{"compound": "monoclinic HfO2(010) between Mo(110) electrodes with 5.6 more O per nm²", "system": "Mo atom (bonded to 1 H at 1.85 Å and 10 Mo at 2.60 to 3.18 Å; bonded to the added H; in the electrode's outer plane) at H on O's site (1.8 Å into the monoclinic HfO2(010) from the electrode's outer plane) in a stack", "method": "r2SCAN ΔSCF", "remark": "atoms' shifts narrowly missed their lab check; one small model of the interface", "change in the same atom's Mo 3d binding energy on introducing the defect [eV]": -0.24}
{"compound": "bixbyite In2O3", "space_group": "Ia-3, #206", "system": "O-Mo pair (O_i–Mo_In), charge +3, on the In site with 6 O at 2.13 to 2.23 Å, atom: Mo with 7 O at 1.84 to 2.10 Å, part of the defect", "method": "r2SCAN ΔSCF", "remark": "such values missed their lab check, which had only other elements; less sure, as charge may have moved towards the hole", "Mo 3d core-level shift with respect to Mo_In in the +3 charge state [eV]": 0.04, "final-state contribution to the Mo 3d core-level shift relative to Mo on the In site in charge state +3 [eV]": -0.08}
{"compound": "molybdenite (MoS2)", "space_group": "P63/mmc, #194", "system": "H-Ta pair (H_i–Ta_Mo), 2H polytype, at the measured lattice, charge 0, atom: Mo with 1 H at 1.83 Å and 6 S at 2.39 to 2.44 Å, 1.8 Å from the defect", "method": "r2SCAN ΔSCF", "remark": "such values missed their lab check, which had only other elements", "Mo 3d binding energy shift with respect to the pristine bulk [eV]": 0.33, "initial-state contribution to the Mo 3d core-level shift relative to the perfect crystal [eV]": 0.31, "final-state relaxation contribution to the Mo 3d BE shift from the perfect-lattice value [eV]": 0.02}
{"compound": "amorphous HfO2 on single-layer MoS2", "system": "Mo atom (bonded to 5 S at 2.37 to 2.40 Å; 2.3 Å from the defect's centre; 3.0 Å into the monolayer MoS2 from the other interface) at an S vacancy (charge -2; spin moment 2 μB; 1.5 Å into the monolayer MoS2 from the interface) in a stack", "method": "r2SCAN ΔSCF on HSE06+D3(BJ) geometries", "remark": "atoms' shifts narrowly missed their lab check; one small model of the interface; the mean of any spin-split line", "change in the same atom's Mo 3d binding energy on introducing the defect [eV]": -1.39}
{"compound": "amorphous Al2O3 on monolayer MoS2", "system": "Mo atom (bonded to 5 S at 2.36 to 2.38 Å; 2.4 Å from the defect's centre; 3.0 Å into the monolayer MoS2 from the other interface) at an S vacancy (charge 0; 1.6 Å into the monolayer MoS2 from the interface) in a stack", "method": "HSE06 ΔSCF on HSE06+D3(BJ) geometries", "remark": "atoms' shifts narrowly missed their lab check; one small model of the interface", "change in the same atom's Mo 3d binding energy on introducing the defect [eV]": -0.08}
{"compound": "amorphous SiO2 between Mo(110) electrodes with 1.8 more O per nm²", "system": "Mo atom (bonded to 1 N at 2.14 Å, 8 Mo at 2.58 to 3.19 Å and 1 Si at 2.58 Å; bonded to the added N; in the electrode's outer plane) at N on O's site (1.5 Å outside the electrode's outer plane) in a stack", "method": "LAK ΔSCF on r2SCAN geometries", "remark": "atoms' shifts narrowly missed their lab check; one small model of the interface; the stack has a lower, rebuilt form", "change in the same atom's Mo 3d binding energy on introducing the defect [eV]": -0.14}